Task: estimate the r²SCAN result for magnesium rhodium antimonide (MgRhSb) in No. 216.
Answer: Rh 4d orbital occupancy per atom 8.7, occupied Rh 4d band centre relative to E<sub>F</sub> -2.43 eV, Sb 5s orbital occupancy per atom 1.7, occupied Sb 5s band centre relative to E<sub>F</sub> -9.94 eV, Sb 5p orbital occupancy per atom 3.7 and occupied Sb 5p band centre relative to E<sub>F</sub> -3.54 eV

Q: What does r²SCAN give for the Sc-Ru-Zn compound Sc<sub>2</sub>RuZn in No. 123?
A: The Sc 3d orbital occupancy per atom is 1.9, the occupied Sc 3d band centre relative to E<sub>F</sub> is -1.81 eV, the Ru 4d orbital occupancy per atom is 7.5, the occupied Ru 4d band centre relative to E<sub>F</sub> is -2.05 eV, the Zn 3d orbital occupancy per atom is 9.9 and the occupied Zn 3d band centre relative to E<sub>F</sub> is -7.25 eV.

Task: estimate the r²SCAN+rVV10 result for C<sub>12</sub>H<sub>6</sub>KN<sub>4</sub>O<sub>2</sub>S in No. 11.
Answer: K 3p orbital occupancy per atom 6.0, occupied K 3p band center relative to the valence band maximum -13.07 eV, C 2p orbital occupancy per atom 2.5, occupied C 2p band center relative to the valence band maximum -6.10 eV, O 2p orbital occupancy per atom 4.8 and occupied O 2p band center relative to the valence band maximum -4.94 eV

Task: estimate the r²SCAN result for yttrium platinum aluminum silicide (Y<sub>2</sub>Pt<sub>4</sub>Al<sub>3</sub>Si) in No. 115.
Answer: Si 3p orbital occupancy per atom 2.9 and occupied Si 3p band centre relative to E<sub>F</sub> -4.08 eV

Q: What does r²SCAN give for scandium protactinium vanadium oxide (ScPaVO<sub>6</sub>) in No. 5?
A: The Sc 3d orbital occupancy per atom is 1.2, the occupied Sc 3d band center relative to the valence band maximum is -4.29 eV, the Pa 6d orbital occupancy per atom is 1.5, the occupied Pa 6d band center relative to the valence band maximum is -4.86 eV, the Pa 5f orbital occupancy per atom is 1.4 and the occupied Pa 5f band center relative to the valence band maximum is -3.49 eV.

Q: What does r²SCAN give for vanadium nickel boride (VNiB<sub>2</sub>) in No. 62?
A: The V 3d orbital occupancy per atom is 3.9, the occupied V 3d band centre relative to E<sub>F</sub> is -2.65 eV, the Ni 3d orbital occupancy per atom is 8.7, the occupied Ni 3d band centre relative to E<sub>F</sub> is -2.88 eV, the B 2p orbital occupancy per atom is 2.7 and the occupied B 2p band centre relative to E<sub>F</sub> is -5.15 eV.

Task: estimate the r²SCAN result for Sc4IrAg3 in R-3m.
Answer: Sc 3d orbital occupancy per atom 1.9, occupied Sc 3d band centre relative to E<sub>F</sub> -2.09 eV, Ir 5d orbital occupancy per atom 8.1, occupied Ir 5d band centre relative to E<sub>F</sub> -2.86 eV, Ag 4d orbital occupancy per atom 9.7 and occupied Ag 4d band centre relative to E<sub>F</sub> -5.45 eV

Task: estimate the r²SCAN result for the Cr-Pd-Sn compound CrPd<sub>6</sub>Sn in No. 123.
Answer: Cr 3d orbital occupancy per atom 4.8, occupied Cr 3d band centre relative to E<sub>F</sub> -1.74 eV, Pd 4d orbital occupancy per atom 9.3, occupied Pd 4d band centre relative to E<sub>F</sub> -2.74 eV, Sn 5s orbital occupancy per atom 1.4 and occupied Sn 5s band centre relative to E<sub>F</sub> -7.75 eV